cubic calcium sulfide (100) on top of tetragonal copper cadmium tin sulfide (001) | r2SCAN+rVV10 | work of separation: 0.705 J/m² | shortest distance across: 2.29 Å | interface dipole: -0.842 eV
Fm-3m CaS(100) on P-421m BaTe3(100), fit 2 | r2SCAN+rVV10 | work of separation: 0.296 J/m² | shortest distance across: 3.18 Å | interface dipole: -0.273 eV